{"compound": "TiSi2 (titanium disilicide)", "space_group": "#63", "system": "C49 structure, axes a < c < b, in tension along [010], other stresses relaxed", "method": "DFT (r2SCAN)", "d(Ti–Si) of the most stretched bond at tensile strain ε = 12.5% [Å]": 3.024, "d(Ti–Si) of the most stretched bond at tensile strain ε = 15% [Å]": 3.075, "d(Ti–Si) of the most stretched bond at tensile strain ε = 17.5% [Å]": 3.131, "d(Ti–Si) of the most stretched bond at tensile strain ε = 20% [Å]": 3.193, "d(Ti–Si) of the most stretched bond at tensile strain ε = 22.5% [Å]": 3.268, "d(Ti–Si) of the most stretched bond at tensile strain ε = 23.8% [Å]": 3.308}